Simulation summary

The Fe-Zn pair (FeGa–ZnGa) in monoclinic gallium oxide (charge +2, spin 3, on the Ga site with 4 O at a mean 1.84 Å and the Ga site with 6 O at a mean 2.00 Å, about C1 symmetry, nucleus: O with 3 Ga at 1.86 to 2.02 Å, 6.53 Å from the atom with the most spin) was studied in r2SCAN on HSE06 geometries (remark: the ground state is unsure), where its ¹⁷O quadrupolar coupling constant C$_{Q}$ equals 1.04 MHz and its spin-up minus spin-down electron count in the atom's Voronoi cell equals 0.246 electrons.